Computed values

The reaction O-[C6H11]* + MoO2Cl2 → O-MoOCl2(O[C6H11])* at a full inhibitor layer of 3-hexyne (bound by hexyne + H* → C6H11*; 2.5 per nm²) on amorphous HfO2 with 6.7 OH/nm² (at a gas pressure of 10 Pa, in a 1.19 nm² simulation cell) was studied in transition-state theory on HSE06-D3(BJ)//r2SCAN+rVV10 (remark: not checked against measurements; from a constrained structure, not a true saddle; one patch of a glass that a learned potential made; with estimated vibrations), where its log10 of the site-normalised net rate (s⁻¹) at 250 °C, parallel reactions not considered equals -13.4, its log10 of the site-normalised net rate (s⁻¹) at 400 °C, parallel reactions not considered equals -10.6 and its log10 of the site-normalised net rate (s⁻¹) at 550 °C, parallel reactions not considered equals -8.8.
A C atom (in C7H9O2Si; bonded to H and 2 C; one of 5 alike) of the adsorbed product of the step O-SiPh(OMe)2* + H2O → O-SiPh(OH)(OMe)* + MeOH (earlier: SiPh(OMe)3 binds at O-H and loses OMe as MeOH) on amorphous SiO2 with 4.1 OH per nm² (coverage 0.69 per nm²) was studied in HSE06 ΔSCF on r2SCAN+rVV10 geometries (remark: not checked against measurements; one small patch, and a learned potential made the glass; the surface is metastable, as it has a lower form; the product may have lower forms), where its core-level C 1s binding-energy shift (relative to C bonded to H and 2 C in gaseous SiPh(OMe)3, 1.39 and 1.40 Å from its heavy neighbours) equals -0.29 eV.
An In atom (bonded to 5 O; to 6 O without the defect; 2.42 Å from the defect) at an O vacancy holding one H (charge +1; as H on metal; the missing O was bonded to 2 In and 1 Ga; nearest metals Ga at 1.8 Å, In at 2.0 Å, In at 2.4 Å, Zn at 3.2 Å and Zn at 3.3 Å) in a-InGaZnO4 (cooling rate 3 K/ps) was studied in LAK on r2SCAN geometries (remark: such values missed their lab check, which had only other elements; a learned potential made the glass), where its ¹¹⁵In quadrupolar coupling constant C_Q equals 352 MHz.
Within rev-vdW-DF2, the band of the bend of CH bonded to two C and Ru (mixed with the skeletal bend at CH bonded to two C and Ru; the 5th highest in wavenumber of 7 such; one mode per cell) at the reacting site after the step aniline → NHPh* + H* (aniline dissociates at a bond to H) on bare ruthenium (0001) substrate (supercell cross-section 1.0 nm²) (remark: not checked against measurements; the product may have lower forms) is found to have an IR intensity per cell from the dynamic dipole normal to the surface of 0.2 km/mol.
Within DD-RSH-CAM, P on Sb's site in zinc-blende GaSb (F-43m) is found to have a sole stable charge state of 0.00 e.
The reaction GeH4(g) → GeH3* + H* (dissociative adsorption; GeH3 goes to the Si adatom and H to the Si rest atom) at an adatom and the nearest rest atom (bare Si and bare Si) on clean Si(111)-2×2 adatom surface (periodic surface cell, 1.54 nm²) was studied in rev-vdW-DF2//r2SCAN+rVV10 (remark: r2SCAN+rVV10 missed its lab check on barriers), where its activation barrier from the adsorbed state equals 0.77 eV, its energy of the transition state above the separated reactants equals 0.49 eV, its ΔE‡_rev equals 2.22 eV and its overall kinetic barrier (largest cumulative energy climb between any state and a later one) equals 0.77 eV.
Within HSE06 on r2SCAN geometries, the prism-plane stacking fault with (11-20) fault plane in In1 N1 (P63mc) (R = 1/2[1-101], 30 Å between successive fault planes) (remark: not checked against measurements; a shift away from the gap comes only from the repetition) is found to have a theoretical band gap reduction of 0.019 eV, a valence-band offset relative to the perfect crystal (positive when the edge is higher) of 0.036 eV and a CBM shift relative to the perfect crystal of 0.016 eV.